Simulation summary

With a mean-field microkinetic model on optB88-vdW//rev-vdW-DF2 (worse than guessing on published processes), we obtain for thermal ALD of MoSi2 on Si-terminated hexagonal MoSi2(10-11) from Mo(N(CH3)2)4, then SiH4 (doses: 10 Pa for 2 s then 100 Pa for 10 s, with 5 s purges) (remark: this model missed its lab check; growth from the precursor alone may be false; the model has no sink for the precursor's carbon, so any that stays limits growth; saturation is unsure, as dense layers rebuild the surface; unlimited, CVD-like growth from an endless supply of gas, off the film's composition, with solid MoC favoured; not yet steady) a net per-cycle Mo growth at 200 °C of 3000 atoms/nm² and a net per-cycle Si growth at 200 °C of 930 atoms/nm².
Calculations on a fluorine dopant on a selenium site (F_Se) in orthorhombic Sb₂Se₃ (on the 4c site with 3 Sb neighbours at a mean 2.87 Å) with DD-RSH-CAM (remark: this method missed its lab check) yield a (+/-) CTL above the VBM of 1.11 eV and a (+/-) CTL below the CBM of 0.26 eV.
Calculations on an O atom (bonded to 3 Ga; 3.01 Å from the defect) at an O vacancy (charge 0; the missing O was bonded to 3 Ga; nearest metals Ga at 1.7 Å, Ga at 2.2 Å, Ga at 2.2 Å, Ga at 3.4 Å and Ga at 3.5 Å) in non-crystalline In-Ga oxide of metal composition In:Ga = 1:5 with r²SCAN (remark: not checked against measurements; a learned potential made the glass; includes a lasting rearrangement of the glass; with the core hole its sign may differ) yield an initial-state chemical shift of the O 1s binding energy from its mean in the defect-free film of -0.73 eV and an O 1s binding energy shift in the initial-state approximation, relative to the same atom without the defect of 0.02 eV.
Calculations on the band of the symmetric N-H stretch of weakly hydrogen-bonded NH2 bonded to Si (one mode per cell) at the reacting site after the step N-HfCl3* + N2H4 → N-HfCl2(NHNH2)* + HCl (earlier: HfCl4 binds at N-H and loses Cl as HCl) on β-Si3N4(0001) with 6.0 NH2 and 6.0 NH per nm² (1.5 nm² cell) with r2SCAN+rVV10 (remark: the product may have lower forms) yield an average bond length for the stretching mode of 1.010 angstrom, an axial component of the bond's Cartesian interatomic force constant of 42.0 eV/Å² and a hydrogen-bond length from H to Cl or N of 2.44 angstrom.
Calculations on Ti on Hf's site next to a vacancy of Si in HfSiO4 in I41/amd (charge -3, spin 1/2, about Cs symmetry, nucleus: Ti with 6 O at 1.75 to 2.39 Å, part of the defect, 3.73 Å from the atom with the most spin) with PBEsol on HSE06 geometries (remark: transition-metal guests' couplings missed their lab check) yield an isotropic HFCC of titanium-47 of 0.03 MHz and a ⁴⁷Ti anisotropic hyperfine coupling b (A∥ = a + 2b) of -0.14 MHz.
Calculations on an In atom (bonded to 5 O; 3.98 Å from the defect) at an O vacancy (charge +2; the missing O was bonded to 3 In and 1 Ga; nearest metals Ga at 2.0 Å, In at 2.3 Å, In at 2.7 Å, In at 2.8 Å and In at 3.1 Å) in amorphous In-Ga oxide (In:Ga = 3:1) with HSE06 on r2SCAN geometries (remark: such values missed their lab check, which had only other elements; a learned potential made the glass; the sign means little, as η is near 1) yield a C_Q(¹¹⁵In) of -140 MHz.
Calculations on an O atom (bonded to 1 In and 2 Ga; 2.90 Å from the defect) at an O vacancy holding one H (charge -1; as H on metal; the missing O was bonded to 1 In and 2 Ga; nearest metals Ga at 1.8 Å, In at 2.1 Å, Ga at 2.4 Å, In at 3.0 Å and Ga at 3.6 Å) in non-crystalline In-Ga oxide of metal composition In:Ga = 1:2 with r²SCAN (remark: such values missed their lab check; a learned potential made the glass; it may ionize in a larger cell; metals trap two of the electrons, and in HSE06 such forms are almost never as stable as charge +1) yield a C_Q (e²qQ/h) of ¹⁷O of 5.44 MHz and an electric field gradient asymmetry parameter of 0.27.
Calculations on a C atom (bonded to 3 H and C; one of 8 alike) of intact adsorbed Ti(OiPr)4 on hydroxylated m-HfO₂(-111) slab with 2.3 singly coordinated and 2.3 bridge-bonded OH groups per nm² of surface (coverage 0.57 per nm²) with HSE06 ΔSCF on r2SCAN+rVV10 geometries (remark: its lab check passed, but had no case like this) yield a C 1s BE (vs. E_vac of the adsorbate-free surface, one-point calibration to experiment) of 289.72 eV.
Calculations on one impact of a neutral 5 eV Cl atom on ML WS₂ (incident along the normal, aimed at a point 0.1 Å from the highest W atom, on a line that passes 1.77 Å from S at the top and 1.80 Å from S at the top, slab at 0 K, depths below the host's highest atom, negative above it) with r2SCAN molecular dynamics (remark: one trajectory, not a mean) yield a potential energy change at 1.3 fs of -0.34 eV, a potential energy change at 12.9 fs of -0.39 eV, a potential energy change at 24.7 fs of 0.21 eV, a potential energy change at 41.2 fs of 3.14 eV, a potential energy change at 44.2 fs of 3.57 eV and a potential energy change at 75.7 fs of 2.64 eV.
Calculations on a reaction intermediate of Co(CH₂CHCH₂)(CO)₃ + Al(C₂H₅)₃ → Co(C₂H₅)(CO)₃ + Al(CH₂CHCH₂)(C₂H₅)₂ (ligand exchange, gas phase) (singlet, with both the old and the new bonds) with ωB97X-D3(BJ) yield a distance between the Al and C atoms that become bonded in the reaction of 2.36 angstrom and an Al-C Mayer bond order (bond formed by the reaction) of 0.64.
Calculations on the reaction Nb-O + CH3OH → Nb-OCH3 + H-O of one molecule with one Nb-O bond in a-Nb₂O₅ (at one 2.05 Å bond picked as typical, with the attacked Nb bonded to 7 O, and the leaving O to 2 Nb at an angle of 110° to the bond) with r2SCAN on r2SCAN+rVV10 geometries (remark: barely checked against measurements; a learned potential made the glass; other bonds change too; probably about 0.2 eV too low, to judge by coupled cluster on molecules; the search is unsure in glasses with a metal; the attacked bond doesn't fully break) yield a relative TS energy ΔETS (w.r.t. the gas-phase reactant and guest-free glass) of 1.29 eV.
Calculations on Nb substituted for one Ti atom 0.2 Å below the TiN(100) surface with BEEF-vdW on rescaled rev-vdW-DF2 geometries (remark: the same calculation in rev-vdW-DF2 missed its lab check on pure metals; reference state: run without spin, though it may be magnetic) yield an E_seg (vs. equivalent site 4.2 Å deep, negative when this site is preferred) of -0.19 eV.